PBE+U run on Ba2SnTiO6 [Fm-3m] (remark: doubtful: it includes the strain energy of another functional's geometry) finished: energy relative to the P4/mmm structure = -16.01 meV/atom
RPBE run on Ba2ZrTiO6 [Pmm2] finished: energy relative to the P4/mmm structure = 0.00 meV/atom
PBE run on ordered Cd0.5Zn0.5O [P3m1] finished: energy relative to the P4/mmm structure = -125.2 meV/atom